| Formula | Space group | Case | Theory | Remark | Result |
|---|---|---|---|---|---|
| Ta substituting for Hf paired with N substituting for O at the 180° DW on (100) in polar o-HfO2 (Pca21) | - | reversed-tetragonal wall with registered polar layers, Q = 0, defect parts at (0, 0, 0) and (0.25, -0.25, 0.25) in the non-polar parent's cell, O on a 3-fold site, one defect per 51 Å² of domain wall, DW motion with oxygen crossing the cation layer | PBEsol on r2SCAN+rVV10 geometries | not checked against measurements; the wall slides freely from some places | ΔE_barrier for the DW to pass the defect, overall, easier direction 0.287 eV; ΔE_barrier for the DW to pass the defect, overall, harder direction 0.331 eV |
| one N2 molecule on free-standing 1L h-BN with a double-ring V10 pore, its 8 pore-edge atoms each carrying one H | - | the two faces of the relaxed defect are inequivalent, one labelled upper | RPBE-D3(0) on r2SCAN+rVV10 geometries | r2SCAN+rVV10 missed its lab check on the few such cases measured | adsorption energy (in its physisorption well on the upper side on the way in, negative if bound) -0.126 eV |
| rearranged form of amorphous HfO2 with F, then modified (O replaced by 2 F: 2.5 per nm²) | - | recoil ejection of HfF4 from the surface, kick along the outward normal to the group HfF4 as a whole with ligands that it shared with its neighbours, which has 1 Hf-F, 1 Hf-O and 3 F-Hf bonds to the surface and whose Hf lies 1.86 Å below the highest atom, 1.19 nm² cell at 0 K | DFT (r2SCAN) | not checked against measurements; a learned potential made the glass | rigid separation energy of neutral HfF4 from the surface (no atoms relaxed) 11.59 eV |
| amorphous InGaZnO4 (cooled at 3 K/ps) | - | In atom (bonded to 6 O at 2.12 to 2.24 Å), defect-free, quenched sample 6 | DFT (r2SCAN) | such values missed their lab check, which had only other elements; a learned potential made the glass; the sign means little, as η is near 1 | C_Q (e²qQ/h) of ¹¹⁵In 87 MHz; asymmetry parameter η of the electric field gradient tensor 0.92 |
| Mo thermal ALD on Mo(111) (precursor: Mo(C5H5)(CO)2(NO), reactant: O2) | - | doses: 10 Pa for 2 s then 100 Pa for 10 s, with 5 s purges | a mean-field microkinetic model on optB88-vdW//rev-vdW-DF2 (worse than guessing on published processes) | this model missed its lab check; the growth of metal is probably false, as such processes give oxides; the precursor already loosens a ligand as it lands; the model has no sink for the precursor's carbon, so any that stays limits growth; saturation is unsure, as dense layers rebuild the surface | ALD window start temperature (temperature scan 50 to 400 °C) 350 °C |
| HfZrO4 | #7 | Sr–H defect pair (Sr_Hf–H_i), polar orthorhombic phase, Hf and Zr in alternate (001) planes, charge 0, spin 1/2, about C1 symmetry, nucleus: O with 1 O at 2.08 Å, 2 Zr at 2.21 to 2.31 Å and 2 Hf at 2.23 to 2.24 Å, 2.08 Å from the atom with the most spin | DD-PBE0 on HSE06 geometries | this charge is never the stable one | ¹⁷O A_iso -69.3 MHz; anisotropic ¹⁷O hyperfine coupling constant b (A∥ = a + 2b) -59.2 MHz; quadrupolar coupling constant χ of oxygen-17 -5.42 MHz; Voronoi atomic spin population ρ 0.359 electrons |
| bare (111)-oriented rhodium surface | - | ordered monolayer of the carboxylic acid C11H5F17O2 (R-COOH → RCOO* + ½ H2, R = 1H,1H,2H,2H-perfluorodecyl), surface density 2.68 molecules per nm², 1 in each cell | optB88-vdW on rev-vdW-DF2 geometries | not checked against measurements; noisy by about 0.05 eV | WF of the uncoated surface 5.46 eV |
| O vacancy near the interface of a Hf0.5Zr0.5O2 and SiO2 bilayer on Si(001), Hf0.5Zr0.5O2 outermost | - | 2.1 Å into the amorphous SiO2 from interface 2, the first interface of SiO2 with Hf0.5Zr0.5O2, at a site bonded to 2 Si, Fermi level at the VBM of Si, against O2 molecules | hybrid DFT (HSE06) | one site in one model; includes a wider rearrangement of the stack; not checked against measurements | formation energy of the defect with charge q = +2 5.32 eV |
| TaN | #189 | migration of the C interstitial, host N pushed off its site and replaced by C in the relaxed initial state | r2SCAN+rVV10 on rescaled r2SCAN geometries | not checked against measurements; the lowest interstitial has a host atom off its site, which may take a high barrier to reach; in the undisturbed crystal it would dissolve less, bind to vacancies much more strongly and perhaps move faster; a lower path may have been missed; reaching this path from the most stable site may cost more | migration energy for three-dimensional diffusion excluding zero-point energy 5.07 eV; activation energy for three-dimensional migration including r2SCAN zero-point energy 5.05 eV |
| a-InGaZnO (In:Ga:Zn = 3:2:1) | - | In atom (bonded to 6 O; 2.60 Å from the defect) at interstitial H (charge -1; as a hydroxyl; nearest metals In at 2.6 Å, In at 2.6 Å, Ga at 2.7 Å, In at 2.7 Å and Ga at 3.0 Å) | LAK on r2SCAN geometries | such values missed their lab check, which had only other elements; a learned potential made the glass; it may ionize in a larger cell; metals trap two of the electrons, and in HSE06 such forms are almost never as stable as charge +1 | C_Q (e²qQ/h) of ¹¹⁵In 196 MHz |
| protonolysis reaction HfH(CH3O)3(g) + H2(g) → HfH2(CH3O)2(g) + CH3OH(g) | - | - | ωB97X-D3(BJ) | - | length of the newly formed Hf–H bond in the first product 1.87 angstrom; BO_Mayer(Hf–H) of the new bond in product 1 0.95; partial atomic charge (Hirshfeld) on Hf in product 1 0.74 e; distance between the newly bonded H and O atoms in the second product 0.96 angstrom; MBO(H–O) for the new bond in the second product 0.98 |
| interstitial Rh in amorphous ZrSiO4 | - | E_F = (E_VBM + E_CBM)/2 | r2SCAN+rVV10 on r2SCAN geometries | not checked against measurements; a learned potential made the glass | thermodynamically stable charge state 1 e |